{"compound": "HgWO₄ (mercury tungsten oxide)", "space_group": "C2/c, monoclinic", "method": "r²SCAN, with faces that a learned potential relaxed and DFT didn't", "formation energy of a 5 nm nanoparticle from MLIP-relaxed slabs (no DFT relaxation) [eV per atom]": -1.632}
{"compound": "AlC₂Zr₃ MAX phase", "system": "face: (0 0 1)", "method": "r²SCAN, with faces that a learned potential relaxed and DFT didn't", "formation energy of a 5 nm nanoparticle from MLIP-relaxed slabs (no DFT relaxation) [eV per atom]": -0.556}
{"compound": "NaCu₂O₂ (sodium copper oxide)", "space_group": "Pnma, orthorhombic", "method": "r²SCAN, with faces that a learned potential relaxed and DFT didn't", "formation energy of a 5 nm nanoparticle from MLIP-relaxed slabs (no DFT relaxation) [eV per atom]": -0.937}
{"compound": "Na4HfSe4", "space_group": "P42/nmc", "system": "face: (0 0 1)", "method": "r²SCAN+rVV10, with faces that a learned potential relaxed and DFT didn't", "formation energy of a 5 nm nanoparticle from MLIP-relaxed slabs (no DFT relaxation) [eV per atom]": -1.285}
{"compound": "farringtonite Mg3(PO4)2", "space_group": "P21/c", "method": "r²SCAN, with faces that a learned potential relaxed and DFT didn't", "formation energy of a 5 nm nanoparticle from MLIP-relaxed slabs (no DFT relaxation) [eV per atom]": -2.772}
{"compound": "As₂O₁₁Te₃", "space_group": "P-1, triclinic", "method": "r²SCAN+rVV10, with faces that a learned potential relaxed and DFT didn't", "formation energy of a 5 nm nanoparticle from MLIP-relaxed slabs (no DFT relaxation) [eV per atom]": -1.150}
{"compound": "ScV₂O₄ (scandium vanadium oxide)", "space_group": "I4₁/amd, tetragonal", "system": "face: (0 0 1)", "method": "r²SCAN, with faces that a learned potential relaxed and DFT didn't", "formation energy of a 5 nm nanoparticle from MLIP-relaxed slabs (no DFT relaxation) [eV per atom]": -2.820}
{"compound": "NaInW₂O₈ (sodium indium tungsten oxide)", "space_group": "P2/c, monoclinic", "method": "r²SCAN, with faces that a learned potential relaxed and DFT didn't", "formation energy of a 5 nm nanoparticle from MLIP-relaxed slabs (no DFT relaxation) [eV per atom]": -2.189}
{"compound": "Nb₃O₂₄P₆Sc", "space_group": "R3, rhombohedral", "system": "face: (1 0 4)", "method": "r²SCAN+rVV10, with faces that a learned potential relaxed and DFT didn't", "formation energy of a 5 nm nanoparticle from MLIP-relaxed slabs (no DFT relaxation) [eV per atom]": -2.599}
{"compound": "BaScO₃ (barium scandium oxide)", "space_group": "Pm-3m, cubic", "method": "r²SCAN, with faces that a learned potential relaxed and DFT didn't", "formation energy of a 5 nm nanoparticle from MLIP-relaxed slabs (no DFT relaxation) [eV per atom]": -2.999}
{"compound": "As₂Sc₇Te₂", "space_group": "Imm2, orthorhombic", "method": "r²SCAN, with faces that a learned potential relaxed and DFT didn't", "formation energy of a 5 nm nanoparticle from MLIP-relaxed slabs (no DFT relaxation) [eV per atom]": -0.867}
{"compound": "yavapaiite-type BaGeO₈P₂", "method": "r²SCAN, with faces that a learned potential relaxed and DFT didn't", "formation energy of a 5 nm nanoparticle from MLIP-relaxed slabs (no DFT relaxation) [eV per atom]": -2.463}
{"compound": "Mg₂ZnTe₃ (magnesium zinc telluride)", "space_group": "Cc, monoclinic", "method": "r²SCAN+rVV10, with faces that a learned potential relaxed and DFT didn't", "formation energy of a 5 nm nanoparticle from MLIP-relaxed slabs (no DFT relaxation) [eV per atom]": -0.732}
{"compound": "Zr₃O (zirconium oxide)", "space_group": "R-3c, rhombohedral", "method": "r²SCAN, with faces that a learned potential relaxed and DFT didn't", "formation energy of a 5 nm nanoparticle from MLIP-relaxed slabs (no DFT relaxation) [eV per atom]": -1.226}
{"compound": "K₆OTe₂", "space_group": "Fm-3m, cubic", "method": "r²SCAN+rVV10, with faces that a learned potential relaxed and DFT didn't", "formation energy of a 5 nm nanoparticle from MLIP-relaxed slabs (no DFT relaxation) [eV per atom]": -1.161}
{"compound": "Tl-2212 (Ba₂CaCu₂O₈Tl₂)", "method": "r²SCAN, with faces that a learned potential relaxed and DFT didn't", "formation energy of a 5 nm nanoparticle from MLIP-relaxed slabs (no DFT relaxation) [eV per atom]": -1.566}
{"compound": "Nb₃Si (niobium silicide)", "space_group": "I-4, tetragonal", "method": "r²SCAN, with faces that a learned potential relaxed and DFT didn't", "formation energy of a 5 nm nanoparticle from MLIP-relaxed slabs (no DFT relaxation) [eV per atom]": -0.087}
{"compound": "Na₄ZrSe₄ (sodium zirconium selenide)", "space_group": "P4₂/nmc, tetragonal", "system": "face: (0 0 1)", "method": "r²SCAN+rVV10, with faces that a learned potential relaxed and DFT didn't", "formation energy of a 5 nm nanoparticle from MLIP-relaxed slabs (no DFT relaxation) [eV per atom]": -1.287}
{"compound": "Co-Pt compound Co₈Pt", "space_group": "I4/mmm, tetragonal", "method": "r²SCAN, with faces that a learned potential relaxed and DFT didn't", "formation energy of a 5 nm nanoparticle from MLIP-relaxed slabs (no DFT relaxation) [eV per atom]": 0.211}
{"compound": "Y₄TiN₄ (yttrium titanium nitride)", "space_group": "I4/m, tetragonal", "system": "face: (0 0 1)", "method": "r²SCAN, with faces that a learned potential relaxed and DFT didn't", "formation energy of a 5 nm nanoparticle from MLIP-relaxed slabs (no DFT relaxation) [eV per atom]": -1.445}
{"compound": "Hf₃SnO₈ (hafnium tin oxide)", "space_group": "P1, triclinic", "method": "r²SCAN, with faces that a learned potential relaxed and DFT didn't", "formation energy of a 5 nm nanoparticle from MLIP-relaxed slabs (no DFT relaxation) [eV per atom]": -3.120}
{"compound": "C40 NbSi₂", "space_group": "P6₂22, hexagonal", "method": "r²SCAN, with faces that a learned potential relaxed and DFT didn't", "formation energy of a 5 nm nanoparticle from MLIP-relaxed slabs (no DFT relaxation) [eV per atom]": -0.265}
{"compound": "Li-Tl compound Li₅Tl₂", "space_group": "R-3m, rhombohedral", "method": "r²SCAN, with faces that a learned potential relaxed and DFT didn't", "formation energy of a 5 nm nanoparticle from MLIP-relaxed slabs (no DFT relaxation) [eV per atom]": -0.164}
{"compound": "Sc4BiS2", "space_group": "Pnma", "method": "r²SCAN+rVV10, with faces that a learned potential relaxed and DFT didn't", "formation energy of a 5 nm nanoparticle from MLIP-relaxed slabs (no DFT relaxation) [eV per atom]": -1.306}